Task: estimate the PBEsol result for BaIn (Cmcm) (r2SCAN structure, axes c < a < b).
Answer: average Fermi velocity 4.72 ×10⁵ m/s